rock-salt ZrC (Fm-3m, No. 225), (001) facet, 7.1 Å thick layer by r²SCAN (remark: doubtful: it includes the strain energy of another functional's geometry) → E_surf 1.74 J m⁻²; vs experimental value: ZrC (Fm-3m): mean surface energy 0.9 J/m²